DFT results

DFT-r2SCAN gives Ag2Au3In5 (space group Pm) (remark: doubtful: the cell and its end members may not have kept one structure) an alloy formation enthalpy from the Pm parent compounds AgIn and AuIn of -29.16 meV/atom.